Relaxed structures from a DFT study of these cases:
- interstitial Ar in ZrSi2 (Cmcm)
- a neutral Si vacancy in ZrSi2 (Cmcm); the lowest of the inequivalent Si sites
- Ar trapped at a vacancy of Si in ZrSi2 (Cmcm); the lowest of the inequivalent Si sites
- a neutral Zr vacancy in ZrSi2 (Cmcm)
- Ar trapped at a vacancy of Zr in ZrSi2 (Cmcm)
- Ar migration by the interstitial mechanism in ZrSi2 (Cmcm); at rest Ar takes a site of Si and pushes that atom out

They can include metastable forms, forms that only their symmetry keeps from distorting, and reference structures, such as a clean host or a free molecule. Many lattices were held, and may come from another functional. Learned potentials proposed many of the starting structures, and made any amorphous part.

A supercell (1 Ar, 80 Si and 40 Zr atoms), relaxed in r2SCAN:
121
Lattice="-9.219 -7.4335 -7.3321 -9.219 -7.4335 7.3321 -9.219 7.4335 7.3321" pbc="T T T"
Si -11.073 -6.669 -4.586
Si -14.725 -8.169 -2.749
Si -11.064 -8.195 -2.749
Zr -12.912 -5.858 -2.749
Zr -9.226 -5.867 -2.749
Si -14.744 -3.712 -2.749
Si -11.065 -3.732 -2.749
Si -7.381 -3.745 -2.749
Si -14.695 -11.139 -0.882
Zr -16.57 -8.98 -0.922
Zr -12.896 -9.007 -0.919
Si -14.748 -6.661 -0.903
Si -11.073 -6.669 -0.913
Si -16.617 -3.693 -0.93
Si -12.927 -3.708 -0.933
Si -9.228 -3.723 -0.929
Si -5.51 -3.725 -0.941
Zr -14.755 -1.568 -0.924
Zr -11.058 -1.589 -0.912
Zr -7.382 -1.599 -0.914
Zr -3.697 -1.589 -0.916
Zr -18.443 -13.316 0.924
Si -16.537 -11.158 0.941
Si -18.428 -8.171 0.916
Si -14.752 -8.229 0.91
Si -11.067 -8.222 0.912
Zr -12.922 -5.867 0.926
Zr -9.224 -5.883 0.91
Zr -16.599 -5.843 0.919
Si -18.438 -3.711 0.921
Si -14.788 -3.709 0.883
Si -11.093 -3.725 0.932
Si -7.317 -3.724 0.892
Si -16.594 -0.771 0.919
Si -12.905 -0.789 0.92
Si -5.533 -0.796 0.923
Si -1.848 -0.789 0.922
Si -9.209 -0.737 0.917
Si -9.157 -3.709 2.478
Si -13.108 -3.678 2.586
Zr -20.278 -9.023 2.745
Zr -16.601 -9.033 2.748
Zr -12.915 -9.023 2.75
Si -14.806 -6.731 2.739
Si -16.617 -3.698 2.748
Si -5.476 -3.705 2.716
Zr -14.78 -1.547 2.749
Zr -11.004 -1.526 2.722
Si -16.593 0.774 2.744
Si -5.529 0.772 2.736
Si -9.214 0.895 2.702
Si -18.448 -11.156 2.762
Si -14.729 -11.158 2.774
Si -18.437 -6.662 2.755
Si -11.069 -6.738 2.751
Si -20.274 -3.708 2.756
Zr -18.441 -1.566 2.751
Zr -3.677 -1.574 2.753
Zr -7.351 -1.546 2.756
Si -12.898 0.737 2.757
Si -14.795 -8.271 4.583
Si -22.111 -8.208 4.583
Si -18.439 -8.2 4.583
Si -11.067 -8.215 4.583
Zr -13.127 -5.988 4.583
Zr -23.92 -5.881 4.583
Zr -20.273 -5.859 4.583
Zr -16.602 -5.85 4.583
Zr -9.062 -5.805 4.583
Ar -11.262 -4.382 4.58
Si -7.06 -3.757 4.583
Si -22.084 -3.722 4.583
Si -18.436 -3.714 4.583
Si -14.725 -3.72 4.583
Si -9.176 -2.738 4.583
Si -12.87 -0.829 4.583
Si -16.604 -0.746 4.583
Si -9.205 -0.457 4.583
Zr -14.747 1.567 4.583
Zr -11.067 1.607 4.583
Zr -7.357 1.614 4.583
Si -12.905 3.708 4.583
Si -9.216 3.73 4.583
Si -25.785 -6.676 6.422
Si -22.11 -6.689 6.42
Si -18.437 -6.662 6.41
Si -14.806 -6.731 6.426
Si -11.069 -6.737 6.415
Si -20.274 -3.708 6.409
Si -16.616 -3.698 6.418
Zr -18.441 -1.566 6.414
Zr -14.78 -1.547 6.416
Zr -11.004 -1.526 6.443
Si -12.897 0.737 6.409
Si -16.593 0.774 6.422
Si -11.06 3.734 6.424
Zr -9.215 5.858 6.419
Si -9.214 0.895 6.464
Si -13.107 -3.678 6.579
Si -9.158 -3.71 6.688
Zr -20.286 -5.854 8.246
Zr -12.922 -5.867 8.24
Zr -16.599 -5.843 8.246
Si -18.437 -3.711 8.244
Si -11.093 -3.726 8.233
Si -16.594 -0.771 8.246
Si -12.905 -0.79 8.246
Zr -14.732 1.577 8.244
Si -12.883 3.713 8.233
Zr -23.951 -5.857 8.254
Si -22.102 -3.721 8.265
Si -14.787 -3.709 8.282
Zr -11.067 1.579 8.251
Si -20.279 -3.7 10.074
Si -16.616 -3.693 10.096
Si -12.927 -3.708 10.099
Zr -18.434 -1.575 10.079
Zr -14.755 -1.568 10.089
Si -12.891 0.745 10.077
Si -16.566 0.757 10.076
Si -16.595 -0.752 11.915

A supercell (1 Ar, 80 Si and 40 Zr atoms), relaxed in r2SCAN:
121
Lattice="-9.219 -7.4335 -7.3321 -9.219 -7.4335 7.3321 -9.219 7.4335 7.3321" pbc="T T T"
Si -11.062 -6.709 -4.561
Si -14.762 -8.197 -2.744
Si -11.062 -8.228 -2.735
Zr -12.913 -5.868 -2.74
Zr -9.212 -5.868 -2.74
Si -14.772 -3.733 -2.726
Si -11.063 -3.735 -2.71
Si -7.354 -3.732 -2.726
Si -14.738 -11.135 -0.915
Zr -16.6 -8.987 -0.923
Zr -12.913 -9.006 -0.914
Si -14.759 -6.666 -0.915
Si -11.062 -6.677 -0.921
Si -16.627 -3.722 -0.932
Si -12.916 -3.708 -0.924
Si -9.21 -3.708 -0.923
Si -5.498 -3.722 -0.932
Zr -14.77 -1.576 -0.938
Zr -11.063 -1.566 -0.913
Zr -7.356 -1.576 -0.938
Zr -3.695 -1.613 -0.912
Si -18.432 -8.193 0.94
Si -14.765 -8.195 0.916
Si -11.062 -8.188 0.924
Zr -16.612 -5.864 0.918
Zr -12.912 -5.879 0.893
Zr -9.214 -5.879 0.893
Si -18.444 -3.737 0.927
Si -14.792 -3.731 0.872
Si -11.063 -3.725 0.942
Si -7.335 -3.731 0.873
Si -16.591 -0.773 0.927
Si -5.534 -0.773 0.927
Si -12.947 -0.722 0.873
Si -9.178 -0.723 0.874
Zr -18.438 -13.32 0.957
Si -16.567 -11.163 0.973
Si -1.843 -0.893 0.976
Zr -11.063 -1.425 2.545
Si -13.099 -3.741 2.558
Si -9.028 -3.741 2.56
Zr -12.916 -9.011 2.735
Si -14.747 -6.655 2.744
Si -16.616 -3.718 2.734
Si -5.509 -3.717 2.733
Zr -14.747 -1.567 2.74
Zr -7.378 -1.567 2.74
Si -12.907 0.814 2.72
Si -9.218 0.814 2.72
Si -18.394 -11.151 2.809
Si -14.727 -11.146 2.772
Zr -20.282 -8.978 2.801
Zr -16.588 -9.01 2.763
Si -18.426 -6.654 2.763
Si -11.063 -6.634 2.777
Si -20.282 -3.716 2.764
Zr -18.423 -1.589 2.768
Zr -3.702 -1.589 2.768
Si -16.582 0.759 2.758
Si -5.543 0.759 2.758
Ar -11.066 -3.104 4.354
Si -11.063 -8.302 4.534
Si -14.73 -3.725 4.548
Si -7.395 -3.725 4.548
Si -22.141 -8.183 4.594
Si -18.422 -8.184 4.594
Si -14.731 -8.182 4.582
Zr -20.282 -5.854 4.585
Zr -12.932 -5.9 4.633
Zr -9.194 -5.9 4.633
Zr -23.979 -5.846 4.581
Zr -16.584 -5.846 4.581
Si -22.13 -3.725 4.586
Si -18.433 -3.725 4.586
Si -16.582 -0.764 4.588
Si -12.887 -0.686 4.567
Si -9.239 -0.686 4.566
Zr -14.734 1.573 4.588
Zr -11.063 1.595 4.575
Zr -7.391 1.573 4.588
Si -12.897 3.705 4.577
Si -9.228 3.705 4.577
Si -11.063 -6.966 6.434
Si -25.81 -6.68 6.429
Si -14.754 -6.68 6.429
Si -22.141 -6.626 6.4
Si -18.422 -6.626 6.4
Si -20.282 -3.703 6.411
Si -16.606 -3.702 6.417
Zr -18.431 -1.572 6.418
Zr -14.745 -1.554 6.409
Si -16.585 0.768 6.417
Si -12.891 0.771 6.429
Si -9.235 0.771 6.429
Si -11.062 3.704 6.425
Zr -9.211 5.82 6.42
Si -11.063 -4.689 6.48
Si -13.184 -3.722 6.472
Si -8.942 -3.722 6.471
Zr -11.063 -1.605 6.541
Zr -23.971 -5.84 8.249
Zr -20.282 -5.826 8.222
Zr -16.593 -5.841 8.249
Si -22.129 -3.712 8.238
Si -18.434 -3.712 8.239
Si -16.579 -0.762 8.248
Zr -14.732 1.57 8.25
Zr -12.906 -5.887 8.289
Si -14.778 -3.73 8.306
Si -12.912 -0.759 8.272
Zr -11.063 1.569 8.266
Si -12.901 3.696 8.259
Si -11.062 -3.693 8.582
Si -20.282 -3.705 10.07
Si -16.617 -3.712 10.105
Si -12.95 -3.718 10.141
Zr -18.428 -1.578 10.067
Zr -14.757 -1.577 10.096
Si -16.598 0.779 10.076
Si -12.918 0.78 10.095
Si -16.613 -0.749 11.914

A supercell (1 Ar, 79 Si and 40 Zr atoms), relaxed in r2SCAN:
120
Lattice="-9.219 -7.4335 -7.3321 -9.219 -7.4335 7.3321 -9.219 7.4335 7.3321" pbc="T T T"
Si -11.056 -6.663 -4.581
Si -7.557 -3.722 -2.913
Si -11.055 -8.2 -2.753
Zr -12.91 -5.867 -2.752
Zr -9.239 -5.873 -2.754
Si -14.75 -3.724 -2.751
Si -11.087 -3.727 -2.76
Si -14.75 -8.2 -2.745
Si -14.75 -11.131 -0.917
Zr -16.598 -9.001 -0.917
Zr -12.902 -9.001 -0.917
Si -14.75 -6.664 -0.917
Si -11.065 -6.677 -0.917
Si -16.589 -3.718 -0.917
Si -12.911 -3.718 -0.917
Si -9.191 -3.72 -0.917
Ar -5.53 -3.644 -0.911
Zr -14.75 -1.579 -0.917
Zr -11.069 -1.587 -0.917
Zr -7.49 -1.541 -0.917
Zr -3.572 -1.541 -0.917
Zr -18.445 -13.291 0.9
Si -16.6 -11.151 0.901
Si -18.445 -8.2 0.92
Si -14.75 -8.2 0.912
Si -11.055 -8.201 0.92
Zr -16.59 -5.867 0.919
Zr -12.91 -5.867 0.919
Zr -9.239 -5.873 0.921
Si -18.413 -3.727 0.927
Si -14.75 -3.724 0.918
Si -11.087 -3.727 0.927
Si -16.591 -0.772 0.912
Si -12.909 -0.772 0.912
Si -9.244 -0.761 0.927
Si -5.531 -0.792 0.899
Si -1.818 -0.761 0.927
Si -7.56 -3.722 1.082
Si -18.474 -11.145 2.719
Zr -20.307 -9.01 2.738
Zr -16.607 -8.993 2.732
Zr -12.893 -8.993 2.732
Si -18.444 -6.663 2.748
Si -11.056 -6.663 2.748
Si -5.531 -3.692 2.726
Zr -14.75 -1.579 2.747
Si -16.605 0.765 2.734
Si -12.895 0.765 2.734
Si -5.531 0.751 2.744
Si -14.75 -11.126 2.773
Si -14.75 -6.683 2.755
Si -20.244 -3.711 2.781
Si -16.588 -3.719 2.75
Si -12.912 -3.719 2.75
Si -9.256 -3.711 2.781
Zr -18.412 -1.577 2.761
Zr -11.088 -1.577 2.761
Zr -7.387 -1.559 2.767
Zr -3.674 -1.559 2.767
Si -9.224 0.771 2.751
Si -12.724 3.712 4.418
Zr -14.75 1.547 4.479
Si -22.128 -8.206 4.587
Si -18.463 -8.194 4.572
Si -14.75 -8.226 4.6
Si -11.037 -8.195 4.572
Zr -20.274 -5.857 4.599
Zr -16.593 -5.872 4.585
Zr -12.906 -5.872 4.585
Zr -9.226 -5.857 4.599
Zr -23.969 -5.847 4.584
Si -22.119 -3.718 4.598
Si -18.408 -3.72 4.608
Si -14.75 -3.73 4.579
Si -11.092 -3.72 4.608
Si -7.381 -3.718 4.598
Si -9.226 -0.767 4.579
Si -16.58 -0.737 4.592
Si -12.92 -0.738 4.592
Zr -11.042 1.56 4.578
Zr -7.371 1.567 4.58
Si -9.194 3.707 4.572
Si -25.81 -6.673 6.415
Si -22.128 -6.673 6.415
Si -18.442 -6.674 6.415
Si -14.75 -6.681 6.415
Si -11.057 -6.674 6.415
Si -20.277 -3.702 6.416
Si -16.586 -3.718 6.416
Si -12.914 -3.718 6.416
Si -9.222 -3.702 6.416
Zr -18.426 -1.573 6.415
Zr -14.75 -1.587 6.416
Zr -11.074 -1.573 6.416
Si -16.544 0.817 6.416
Si -12.956 0.817 6.415
Si -9.216 0.757 6.415
Si -11.089 3.714 6.416
Zr -9.212 5.846 6.416
Zr -20.274 -5.857 8.233
Zr -16.593 -5.872 8.246
Zr -12.906 -5.872 8.246
Zr -23.969 -5.847 8.247
Si -22.119 -3.718 8.233
Si -18.408 -3.72 8.223
Si -11.092 -3.72 8.223
Si -16.58 -0.738 8.239
Si -12.92 -0.738 8.239
Si -14.75 -3.73 8.252
Zr -11.041 1.56 8.253
Zr -14.75 1.547 8.352
Si -12.721 3.712 8.415
Si -20.245 -3.711 10.051
Si -16.588 -3.719 10.081
Si -12.912 -3.719 10.081
Zr -18.412 -1.577 10.071
Zr -14.75 -1.579 10.084
Si -16.605 0.765 10.097
Si -12.895 0.765 10.097
Si -16.591 -0.772 11.919

A supercell (1 Ar, 80 Si and 39 Zr atoms), relaxed in r2SCAN:
120
Lattice="-9.219 -7.4335 -7.3321 -9.219 -7.4335 7.3321 -9.219 7.4335 7.3321" pbc="T T T"
Si -11.038 -6.656 -4.578
Zr -12.906 -5.858 -2.752
Si -11.059 -3.724 -2.75
Si -14.751 -8.189 -2.749
Si -11.061 -8.189 -2.749
Zr -9.218 -5.862 -2.743
Si -14.752 -3.724 -2.75
Si -7.369 -3.729 -2.745
Si -14.748 -11.149 -0.916
Zr -16.586 -9.002 -0.916
Zr -12.906 -9.009 -0.916
Si -14.749 -6.665 -0.916
Si -11.063 -6.665 -0.916
Si -5.561 -3.771 -0.916
Si -16.605 -3.714 -0.916
Si -12.906 -3.712 -0.916
Si -9.207 -3.714 -0.916
Zr -14.757 -1.576 -0.916
Zr -11.054 -1.576 -0.916
Zr -7.386 -1.57 -0.916
Ar -3.695 -1.534 -0.916
Zr -18.412 -13.268 0.917
Si -16.582 -11.154 0.924
Si -18.431 -8.219 0.919
Si -14.751 -8.189 0.916
Si -11.061 -8.189 0.916
Zr -16.595 -5.861 0.91
Zr -12.906 -5.858 0.919
Zr -9.218 -5.862 0.911
Si -18.444 -3.729 0.912
Si -14.752 -3.724 0.917
Si -11.059 -3.724 0.917
Si -7.369 -3.729 0.913
Si -16.601 -0.764 0.917
Si -12.906 -0.776 0.917
Si -9.211 -0.764 0.918
Si -5.525 -0.715 0.926
Si -1.851 -0.719 0.925
Si -14.745 -11.154 2.75
Zr -16.592 -8.999 2.745
Zr -12.906 -9.004 2.73
Si -18.437 -6.669 2.746
Si -14.774 -6.653 2.745
Si -11.038 -6.656 2.746
Si -20.286 -3.72 2.75
Si -16.605 -3.709 2.74
Si -9.207 -3.709 2.741
Si -5.526 -3.72 2.75
Zr -14.754 -1.575 2.747
Zr -11.057 -1.575 2.747
Si -12.906 0.774 2.743
Si -18.426 -11.143 2.758
Zr -20.276 -9.009 2.752
Si -12.906 -3.713 2.76
Zr -18.439 -1.565 2.754
Zr -7.373 -1.565 2.754
Zr -3.687 -1.571 2.769
Si -16.594 0.765 2.753
Si -9.218 0.765 2.753
Si -5.556 0.78 2.755
Si -22.125 -8.21 4.582
Si -18.43 -8.197 4.582
Si -11.071 -8.153 4.575
Si -14.744 -8.148 4.574
Zr -23.972 -5.868 4.591
Zr -20.278 -5.868 4.591
Zr -16.62 -5.834 4.582
Zr -12.906 -5.842 4.564
Zr -9.193 -5.835 4.583
Si -22.125 -3.73 4.577
Si -18.449 -3.72 4.576
Si -14.759 -3.717 4.584
Si -11.053 -3.717 4.584
Si -7.363 -3.721 4.576
Si -16.6 -0.784 4.581
Si -12.906 -0.77 4.577
Si -9.212 -0.785 4.581
Zr -14.755 1.544 4.576
Zr -11.056 1.543 4.576
Zr -7.376 1.572 4.589
Si -12.904 3.661 4.553
Si -9.225 3.704 4.588
Si -25.812 -6.668 6.416
Si -22.125 -6.68 6.416
Si -18.438 -6.669 6.416
Si -14.784 -6.644 6.416
Si -11.029 -6.649 6.416
Si -20.282 -3.715 6.416
Si -16.608 -3.698 6.416
Si -12.906 -3.708 6.416
Si -9.204 -3.699 6.416
Zr -18.444 -1.568 6.416
Zr -14.752 -1.57 6.416
Zr -11.06 -1.57 6.416
Si -16.598 0.757 6.416
Si -12.906 0.77 6.416
Si -9.214 0.756 6.416
Si -11.036 3.666 6.416
Zr -9.208 5.863 6.416
Zr -23.971 -5.868 8.241
Zr -20.278 -5.868 8.241
Zr -16.62 -5.834 8.25
Si -14.759 -3.717 8.248
Si -11.053 -3.717 8.248
Zr -12.906 -5.842 8.268
Si -22.125 -3.73 8.255
Si -18.449 -3.72 8.256
Si -16.6 -0.784 8.251
Si -12.906 -0.77 8.254
Zr -14.755 1.543 8.256
Zr -11.056 1.543 8.255
Si -12.904 3.661 8.278
Si -20.285 -3.72 10.082
Si -16.605 -3.709 10.091
Si -12.906 -3.713 10.072
Zr -18.439 -1.565 10.078
Zr -14.754 -1.575 10.085
Si -16.594 0.765 10.079
Si -12.906 0.774 10.089
Si -16.601 -0.764 11.914
